Ga₂AlSb₃(100) surface in Imm2, no. 44, 6.5 Å thick layer
functional: DFT (PBEsol)
surface energy σ: 0.61 J/m²

diaspore (HAlO₂) in Pnma, no. 62, (110) surface plane, 4.1 Å thick layer
functional: PBE+D4
remark: doubtful: it includes the strain energy of another functional's geometry
surface energy σ: 1.42 J/m²
experiment: HAlO2 (boehmite, Cmcm): mean surface energy = 0.5 J/m² (surface enthalpy)

ordered Hf₀.₅Zr₀.₅(112̄0) surface in P6̄m2, no. 187, 9.5 Å thick layer
functional: WC
remark: doubtful: it includes the strain energy of another functional's geometry
surface energy σ: 1.89 J/m²

MgCu in P4mm, (110) surface, 4.4 Å film
functional: MACE-MPA-0 (machine-learned potential)
surface energy σ: 0.82 J/m²

Li₂Pt(112̄0) surface in P6/mmm, no. 191, 10.4 Å thick layer
functional: DFT (PBEsol)
surface energy σ: 1.00 J/m²

face-centered cubic Au(111) surface, 21.2 Å thick layer
functional: PET-MAD-S 1.6 (machine-learned potential)
surface energy σ: 0.83 J/m²
experiment: Au (Fm-3m): mean surface energy = 1.41 J/m² (at melting point, in vacuum, zero creep)

ordered MgS₀.₅Te₀.₅(112̄0) surface in P3m1, no. 156, 6.4 Å thick layer
functional: r2SCAN meta-GGA
remark: doubtful: it includes the strain energy of another functional's geometry
surface energy σ: 0.41 J/m²

Zr₃WRu₂Si₃(010) surface in Amm2, no. 38, 5.9 Å thick layer
functional: PET-OMat-S (machine-learned potential)
surface energy σ: 2.26 J/m²

Li2PdH4 in I4/mmm, (101) surface, 3.7 Å film
functional: SCAN
remark: doubtful: it includes the strain energy of another functional's geometry
surface energy σ: 0.26 J/m²

ordered In₀.₅Sc₀.₅N(010) surface in Cm, no. 8, 7.1 Å thick layer
functional: DFT (PBEsol)
surface energy σ: 1.53 J/m²

chalcopyrite-type CuPN₂(110) surface, 9.3 Å thick layer
functional: DFT-LDA
surface energy σ: 1.96 J/m²

NiAl(001) surface in P2₁3, no. 198, 6.9 Å thick layer
functional: EAM (force field)
surface energy σ: 1.82 J/m²

pyrite-type PtSb₂(001) surface in Pa3̄, no. 205, 9.7 Å thick layer
functional: r2SCAN meta-GGA
remark: doubtful: it includes the strain energy of another functional's geometry
surface energy σ: 0.86 J/m²

MgTaNbO₆(100) surface in P4₂nm, no. 102, 9.5 Å thick layer
functional: DFT (PBEsol)
remark: doubtful: it includes the strain energy of another functional's geometry
surface energy σ: 1.20 J/m²

NbTiO₄(100) surface in Cmmm, no. 65, 6.6 Å thick layer
functional: DFT (PBEsol)
surface energy σ: 0.64 J/m²

VNiSi(110) surface in F4̄3m, no. 216, 5.7 Å thick layer
functional: AM05
remark: doubtful: it includes the strain energy of another functional's geometry
surface energy σ: 2.35 J/m²